Calculated properties

| compound | space group | system | theory | remark | result | experiment |
|---|---|---|---|---|---|---|
| AuO (gold oxide) | C2/c, monoclinic | (001)-oriented surface, 10.2 Å thick film | DFT-r2SCAN | - | surface energy per unit area 1.18 J/m2 | - |
| ErNiC$_2$ (erbium nickel carbide) | Amm2, orthorhombic | - | PBEsol+DMFT | - | highest long-lived on-site d-electron moment in the paramagnetic (PM) phase 0.029 μ_B; largest instantaneous d-shell moment m$_{inst}$ 1.060 μ_B; QP mass enhancement 1.075 | - |
| MnAl | Pm-3m | - | DFT-HSE06 | - | maximum local spin moment 3.732 μ_B | MnAl (τ, P4/mmm): ordered moment 1.94 μB (for Mn) |
| Sc$_6$Ge$_2$PS$_3$ | P-1, triclinic | selenium-on-sulfur substitution (SeS) (site 1 of 2), 1-in-9 replacement | DFT (LDA) | doubtful: it includes the strain energy of another functional's geometry | ΔE$_{sub}$ 0.81 eV | - |
| Zr-Pd-Bi compound ZrPd$_{12}$Bi$_3$ | P4/mmm, tetragonal | neutral palladium vacancy (VPd) (site 1 of 5), supercell size: 32 atoms, reference: pure elements | DFT-r2SCAN | - | defect formation energy 2.09 eV | - |
| Sr-Mg-Y compound SrMg$_2$Y | P4/mmm, tetragonal | (110)-oriented surface, 8.4 Å thick film | DFT (LDA) | - | mean density of states in a window of roughly ±0.2 eV centred on E$_F$ 1.502 states/eV per atom | - |
| Hf2Pt2AlSb | I-42d | (110) surface, 8.8 Å film | vdW-DF-cx | doubtful: it includes the strain energy of another functional's geometry | surface energy per unit area 2.15 J/m2 | - |
| Zr$_5$TaGe$_4$ (zirconium tantalum germanide) | P4/m, tetragonal | neutral zirconium vacancy (VZr) (4-fold site), calculated in a cell of 30 atoms | DFT-PBEsol | - | mean density of states in a window of roughly ±0.4 eV centred on E$_F$ 0.572 states/eV per atom | - |
| L10 PtV(110) surface | - | 17.0 Å thick film | DFT-PBEsol | - | WF 4.81 eV | - |
| Pd$_5$Te (palladium telluride) | C2/m, monoclinic | (010)-oriented surface, 7.9 Å thick film | vdW-DF-cx | doubtful: it includes the strain energy of another functional's geometry | surface energy per unit area 1.86 J/m2 | - |
| Ti4NbMo3C4 | R3m | neutral Mo-on-Ti antisite (site 1 of 2), 24-atom cell | DFT-r2SCAN | - | mean radial shift ⟨Δr⟩ of the defect's first neighbours (negative if inward) 0.001 angstrom; largest atomic shift in the host crystal 0.031 angstrom | - |
| FeAlGe (iron aluminum germanide) | P4/nmm, tetragonal | (001)-oriented surface, 16.4 Å thick film | DFT-r2SCAN | - | WF 4.00 eV | - |
| Mg-Ir-Rh compound Mg$_4$IrRh$_3$ | R-3m, rhombohedral | - | BEEF-vdW | - | mean density of states in a window of roughly ±0.2 eV centred on E$_F$ 0.668 states/eV per atom | - |
| Sb$_2$S$_2$Se | R3m, rhombohedral | arsenic-on-selenium substitution (AsSe), 1-in-7 replacement | r2SCAN+D3(BJ) | - | a-axis length 3.928 angstrom; lattice constant c 28.23 angstrom; ⟨d$_{NN}$⟩ (dopant site, 3-fold coordination) 2.703 angstrom; volume change per atom 0.318 % | - |
| Ca-Pd-Ag compound Ca$_4$PdAg | P4/mcc, tetragonal | nickel-on-palladium substitution (NiPd), 1-in-4 replacement | DFT-PBEsol | - | ΔE$_{sub}$ 1.46 eV | - |
| Li-Mg-Pd-Sn compound LiMgPdSn | F-43m, cubic | - | DFT (LDA) | - | mean density of states in a window of roughly ±0.2 eV centred on E$_F$ 0.273 states/eV per atom; Fermi velocity averaged over the Fermi surface 9.693 10⁵ m/s | - |
| In$_4$N$_3$As | Cm, monoclinic | aluminum-on-indium substitution (AlIn) (next to 4 N), 1-in-16 replacement | r2SCAN+SOC | - | mean density of states in a window of roughly ±0.4 eV centred on E$_F$ 0.080 states/eV per atom | - |
| Sb4STe5 | - | As substituting for Te (site 3 of 3) in a sheet, 1 in 10 | DFT-PBEsol | - | calculated maximum bandgap in the neighbourhood of the Fermi energy 0.349 eV; calculated highest occupied to lowest unoccupied eigenvalue gap 0.000 eV | - |
| CaInN | P4/nmm | neutral Ca vacancy, 24-atom cell, from the pure elements | SevenNet-l3i5 (machine-learned potential) | - | defect formation energy 4.66 eV | - |
| SrAuP (strontium gold phosphide) | Immm, orthorhombic | (100)-oriented surface, 8.6 Å thick film | DFT-PBEsol | - | valence band maximum below the vacuum level 3.64 eV | - |
| Zn$_4$CdS$_2$Te$_3$ | Cm, monoclinic | - | Stillinger-Weber (force field) | without LO-TO splitting | highest Γ-point phonon frequency 426 1/cm | - |
| TiMoC (titanium molybdenum carbide) | R3m, rhombohedral | - | PBEsol+DMFT | - | calculated energy band gap 0.00 eV | - |
| Nb-Mo compound Nb$_2$Mo$_3$ | R-3m, rhombohedral | neutral boron at an interstitial site (B$_{\mathrm{i}}$), calculated in a cell of 35 atoms | DFT-r2SCAN | - | mean density of states in a window of roughly ±0.4 eV centred on E$_F$ 0.534 states/eV per atom | - |
| LaYO$_3$ (lanthanum yttrium oxide) | Imma, orthorhombic | lutetium-on-lanthanum substitution (LuLa), 1-in-6 replacement | DFT-r2SCAN | - | a-axis length 5.995 angstrom; length of lattice vector b 8.674 angstrom; lattice constant c 5.879 angstrom; ⟨d$_{NN}$⟩ (dopant site, 5-fold coordination) 2.262 angstrom; volume change per atom -1.128 % | - |